| Crystal | Symmetry | System | Functional | Result |
|---|---|---|---|---|
| Al₅CuNi₃Co | P4mm, tetragonal | - | r2SCAN meta-GGA | electronic DOS in a window of about ±0.4 eV centered on the Fermi energy 0.358 states/eV per atom; near-EF spin polarization 1.38 %; highest spin moment of any atom 0.723 Bohr magnetons |
| MoTa₇ | P-1, triclinic | - | HSE06 hybrid DFT | electronic DOS in a window of about ±0.4 eV centered on the Fermi energy 0.970 states/eV per atom |
| Fe5PtPd2Ni2 | P4mm | - | r2SCAN meta-GGA | electronic DOS in a window of about ±0.4 eV centered on the Fermi energy 0.645 states/eV per atom; near-EF spin polarization -57.78 %; highest spin moment of any atom 3.100 Bohr magnetons |
| Al₃Cu₂ | Fmmm, orthorhombic | - | HSE06 hybrid DFT | electronic DOS in a window of about ±0.4 eV centered on the Fermi energy 0.286 states/eV per atom |
| Al₃IrMg₂ | R-3m, rhombohedral | neutral point defect V_Ir, 24-atom cell | rev-vdW-DF2 | electronic DOS in a window of about ±0.4 eV centered on the Fermi energy 0.333 states/eV per atom |
| Al₄Cu₃PdLa₂ | P-4m2, tetragonal | neutral point defect La_Pd, 40-atom cell | r2SCAN+SOC | electronic DOS in a window of about ±0.4 eV centered on the Fermi energy 0.554 states/eV per atom |
| Co₅Fe₃ | R-3m, rhombohedral | - | DFT (PBEsol) | electronic DOS in a window of about ±0.4 eV centered on the Fermi energy 0.984 states/eV per atom; near-EF spin polarization -65.83 %; highest spin moment of any atom 2.729 Bohr magnetons |
| Zn₃Hf₃N | Fd-3m, cubic | point defect Pt_Zn (6-fold site), 1 in 12 | HISS | electronic DOS in a window of about ±0.4 eV centered on the Fermi energy 0.441 states/eV per atom |
| Sn₃Ti₅ | P6₃/mcm, hexagonal | point defect Hf_Ti (15-fold site), 1 in 20 | HSE06 hybrid DFT | electronic DOS in a window of about ±0.4 eV centered on the Fermi energy 0.508 states/eV per atom |
| BaAuZn2Ga | I4mm | Hf substituting for Ba, 1 in 5 | DFT (PBEsol) | electronic DOS in a window of about ±0.4 eV centered on the Fermi energy 0.460 states/eV per atom |
| antiperovskite InSc₃N | Pm-3m, cubic | point defect Pb_In, 1 in 7 | r2SCAN meta-GGA | electronic DOS in a window of about ±0.4 eV centered on the Fermi energy 0.480 states/eV per atom |
| AlTi₃N₂ | P6₃/mmc, hexagonal | - | vdW-DF2 | electronic DOS in a window of about ±0.4 eV centered on the Fermi energy 0.482 states/eV per atom |